First-principles data

When the Be-B pair (Be_C–B_C) in diamond (carbon) (charge 0, spin 1/2, about Cs symmetry, nucleus: C with 3 C at 1.49 to 1.54 Å and 1 Be at 1.60 Å, 2.76 Å from the atom with the most spin, mean of 2 alike) is calculated with PBEsol on HSE06 geometries (remark: probably depends on the cell's size), the isotropic ¹³C hyperfine coupling constant is 5.19 MHz, the anisotropic ¹³C HFC A_aniso (A∥ = A_iso + 2A_aniso) is 5.95 MHz and the local spin population from Voronoi analysis is 0.044 electrons.
When Au on Si's site in 4H-SiC (space group P63mc) (4H polytype, charge +1, spin 1, on the hexagonal site of Si, about Cs symmetry, nucleus: C with 4 Si at 1.88 to 1.89 Å, 6.38 Å from the atom with the most spin, mean of 3 alike) is calculated with DD-PBE0 on HSE06 geometries (remark: the ground state is unsure), the isotropic ¹³C hyperfine coupling constant is 6.48 MHz, the anisotropic ¹³C HFC A_aniso (A∥ = A_iso + 2A_aniso) is 2.02 MHz and the local spin population from Voronoi analysis is 0.036 electrons.